Compound & Symmetry & System & Method & Result \\
\hline
La4SbTe2S & P2/m, No. 10 & - & r2SCAN+rVV10 & average Bader charge of La 1.53 e; average Bader charge of Sb -1.73 e; average Bader charge of Te -1.39 e; average Bader charge of S -1.61 e \\
Ba8As3NI4 & R-3m & - & r2SCAN+rVV10 & average Bader charge of Ba 1.34 e; average Bader charge of As -1.84 e; average Bader charge of N -1.91 e; average Bader charge of I -0.82 e \\
LiCuGa2Se4 & I-42m & - & r²SCAN & me* (DOS) 0.16 m_0; effective density of states in the conduction band at room temperature 1.6e+18 cm^-3; energy of the next conduction band above the lowest one 1.37 eV; mh* 0.89 m_0; hole DOS effective mass 2.2 m_0; effective density of states in the valence band at room temperature 8.3e+19 cm^-3 \\
Cs2RbMn2F7 & I4/mmm, No. 139 & - & r2SCAN+U shifted to the HSE06 gap & ordinary refractive index at 589 nm 1.55; c-axis refractive index at 589 nm 1.54 \\
RaMn2O4 & P21/m & - & r2SCAN+U & electron effective mass 2.40 m_0 \\
Cr3Mn & Immm, No. 71 & - & r²SCAN & number of electrons in occupied 3d states per Cr atom 5.0; centre of gravity of the occupied Cr 3d states with respect to the Fermi energy -2.66 eV; number of electrons in occupied 3d states per Mn atom 5.6; centre of gravity of the occupied Mn 3d states with respect to the Fermi energy -3.51 eV \\
Sr2Cu3AuGa4 & P-4m2, No. 115 & - & r²SCAN & volume 19.4 Å^3/atom \\
CrPd6Au3 & P2_1/m, No. 11 & - & r²SCAN & Fermi-level DOS including spin-orbit effects 0.88 per eV per atom \\
Ag2B2SeS3 & C2, No. 5 & - & r²SCAN & me* at 11° from the (100) plane normal 0.31 m_0; conduction-band effective mass along b 0.43 m_0; electron mass 11° off the c-axis 0.47 m_0 \\
Ba2CdUS5 & Cmc21 & - & r2SCAN+rVV10 & U spin moment magnitude (with SOC) 1.75 μ_B; spin contribution to the total magnetic moment with SOC 1.87 μB per formula unit \\
TaNiRhPd & Pmmm, No. 47 & - & r²SCAN & magnitude of e²qQ/h at the Ni site 17.5 MHz; highest ν_NQR(Ni) 8.81 MHz; electric field gradient Vzz at Rh -8.23 ×10²¹ V/m²; EFG asymmetry parameter η at the Rh site 0.34; electric field gradient Vzz at Pd 6.46 ×10²¹ V/m²; EFG asymmetry parameter η at the Pd site 0.97 \\
Ca2MgZn4Al3 & P-4m2, No. 115 & - & r²SCAN & distance between the nearest zinc and aluminum atoms 2.49 Å; distance between the nearest magnesium and zinc atoms 2.65 Å; distance between the nearest calcium and aluminum atoms 3.25 Å \\
Fr2SeBr4Cl2 & I4/mmm, No. 139 & - & r2SCAN+rVV10 & me* (DOS) 1.3 m_0; effective density of states in the conduction band at room temperature 3.8e+19 cm^-3; energy of the next conduction band above the lowest one 0.97 eV; mh* 1.4 m_0; hole DOS effective mass 3.1 m_0; effective density of states in the valence band at room temperature 1.3e+20 cm^-3 \\
NbRuSb half-Heusler & - & - & r2SCAN with spin–orbit coupling & valence-band spin-splitting energy 0.00 meV; spin splitting ΔCB 0.00 meV \\
LaRuGa & Pnma, No. 62 & - & r²SCAN & magnitude of e²qQ/h at the Ru site 106 MHz; highest ν_NQR(Ru) 31.0 MHz; electric field gradient Vzz at Ga 5.33 ×10²¹ V/m²; EFG asymmetry parameter η at the Ga site 0.74; magnitude of e²qQ/h at the Ga site 22.1 MHz; highest ν_NQR(Ga) 12.0 MHz \\
SrRuSi2 & P2_1/m, No. 11 & Mössbauer signal from 99Ru nuclei & r²SCAN & δIS (Ru, rel. to Ru metal) -0.30 mm/s; Mössbauer quadrupole coupling of ruthenium 0.28 mm/s; electric field gradient Vzz at Ru 3.61 ×10²¹ V/m²; EFG asymmetry parameter η at the Ru site 0.37 \\